DFT results

Calculations on a Ga atom (neighbours O at 1.81, 1.84 and 1.92 Å; H at 1.63 Å; nearest metal Zn at 2.95 Å; 1.63 Å from the defect) at an O vacancy holding one H (charge +1; as H on metal; the missing O was bonded to 2 Ga and 1 Zn; nearest metals Zn at 2.0 Å, Ga at 2.5 Å, Ga at 3.3 Å, In at 3.6 Å and In at 3.7 Å) in a-InGaZnO₄ at a low density of 4.75 g/cm³ with r2SCAN ΔSCF (remark: not checked against measurements; a learned potential made the glass; includes a lasting rearrangement of the glass; without the cell's charged background, about 0.2 eV higher per unit of positive charge) yield a core-level Ga 2p binding-energy shift (relative to its element's mean in the defect-free film) of 0.48 eV.